First-principles data

[DFT (r2SCAN)] AuPSe (R3̄): density = 6.72 g/cm³, energy above competing phases = 24 meV/atom, cohesive energy = 3.23 eV/atom
[r2SCAN+U] Fe₂CaO₄ (P1̄): density = 4.20 g/cm³ [measured: Fe2CaO4 (Pnma): density = 4.68 g/cm³]
[DFT (r2SCAN)] K2TiS3 (Cmcm): density = 2.31 g/cm³, energy above competing phases = -33 meV/atom, cohesive energy = 4.14 eV/atom
[r2SCAN+rVV10] Os₂MgSi₂ (I4/mmm): density = 9.69 g/cm³, energy above competing phases = 32 meV/atom, states at Fermi level = 0.27 per eV per atom
[DFT (r2SCAN)] cubic WCaSr₂O₆: density = 5.83 g/cm³, cohesive energy = 6.06 eV/atom
[DFT (r2SCAN)] TlGd₂CaN (P4/mmm): density = 8.20 g/cm³, cohesive energy = 4.39 eV/atom, states at Fermi level = 0.09 per eV per atom
[DFT (r2SCAN)] Fe₈C (I4/mmm): density = 7.58 g/cm³, energy above competing phases = 54 meV/atom, cohesive energy = 4.94 eV/atom, states at Fermi level = 0.46 per eV per atom
[DFT (r2SCAN)] SrGe (Pnma): density = 4.65 g/cm³, energy above competing phases = 13 meV/atom, cohesive energy = 3.54 eV/atom, states at Fermi level = 0.23 per eV per atom
[DFT (r2SCAN)] Cr₃Cu₃S₄I₄ (R3m): density = 5.21 g/cm³, energy above competing phases = 149 meV/atom, cohesive energy = 3.30 eV/atom
[r2SCAN+U] Fe₇Pb₇F₃₄ (P1̄): density = 6.04 g/cm³, energy above competing phases = 4 meV/atom
[DFT (r2SCAN)] cubic perovskite MgKH₃: density = 1.73 g/cm³, energy above competing phases = -17 meV/atom, cohesive energy = 2.27 eV/atom
[r2SCAN+D3] LiCl·6H₂O (R3̄): density = 1.55 g/cm³, energy above competing phases = 28 meV/atom
[DFT (r2SCAN)] tetragonal Fe₂B (I4/mcm): density = 7.41 g/cm³, energy above competing phases = -28 meV/atom, cohesive energy = 5.42 eV/atom, states at Fermi level = 0.50 per eV per atom [measured: density = 7.3 g/cm³ (tetragonal)]
[DFT (r2SCAN)] Rb₂SeF₆ (Fm3̄m): density = 3.74 g/cm³, energy above competing phases = 14 meV/atom, cohesive energy = 3.41 eV/atom
[r2SCAN+rVV10] NiCsI₃ (P6₃/mmc): density = 5.20 g/cm³, energy above competing phases = 3 meV/atom, cohesive energy = 2.93 eV/atom
[DFT (r2SCAN)] AlNaSe₂ (I4/mcm): density = 3.73 g/cm³, energy above competing phases = 24 meV/atom, cohesive energy = 3.64 eV/atom
[DFT (r2SCAN)] La₂SbAs₂ (P4/nmm): density = 6.42 g/cm³, energy above competing phases = 124 meV/atom, cohesive energy = 4.58 eV/atom, states at Fermi level = 0.58 per eV per atom
[r2SCAN+rVV10] CdNa₄As₂ (R3̄m): density = 3.02 g/cm³, energy above competing phases = 34 meV/atom, cohesive energy = 2.20 eV/atom
[r2SCAN+U] Ca2VO4 (I4/mmm): density = 3.84 g/cm³, energy above competing phases = 23 meV/atom
[DFT (PBE)] IrRu₂Sb₃S₃ (Pc): density = 8.23 g/cm³, energy above competing phases = 35 meV/atom, cohesive energy = 4.65 eV/atom
[DFT (r2SCAN)] RuMnY (Imma): density = 7.50 g/cm³, cohesive energy = 4.84 eV/atom, states at Fermi level = 0.705 per eV per atom
[r2SCAN+rVV10] UNi₃O₆ (R3̄): density = 7.52 g/cm³, cohesive energy = 5.76 eV/atom
[r2SCAN+U] V₂CoO₆ (C2/m): density = 1.86 g/cm³
[DFT (r2SCAN)] ScCoH4 (Cmcm): density = 4.17 g/cm³, cohesive energy = 3.44 eV/atom, states at Fermi level = 0.29 per eV per atom
[DFT (PBEsol)] ordered Ba₀.₆Sr₀.₄F₂ (R3̄m): density = 4.80 g/cm³
[r2SCAN+rVV10] PdTl₂I₄Cl₂ (Pc): density = 6.22 g/cm³, cohesive energy = 2.56 eV/atom
[DFT (r2SCAN)] TlFeAs (P1̄): density = 8.16 g/cm³, energy above competing phases = -6 meV/atom, cohesive energy = 3.28 eV/atom
[DFT (r2SCAN)] K₉Te (P4/nmm): density = 1.16 g/cm³, energy above competing phases = 44 meV/atom, cohesive energy = 1.32 eV/atom, states at Fermi level = 0.54 per eV per atom
[DFT (r2SCAN)] Zr5Nb3Cd3Al3 (Pmm2): density = 7.04 g/cm³, energy above competing phases = 57 meV/atom, cohesive energy = 4.65 eV/atom, states at Fermi level = 0.57 per eV per atom
[r2SCAN+D4] RhTe₆Br₃ (R3̄c): density = 5.88 g/cm³, energy above competing phases = -43 meV/atom
[DFT (r2SCAN)] Ti₂SrO₅ (Pmmn): density = 3.99 g/cm³, cohesive energy = 6.56 eV/atom
[r2SCAN+D4] C₄O₂N₄S₂ (P1̄): density = 1.94 g/cm³, energy above competing phases = 374 meV/atom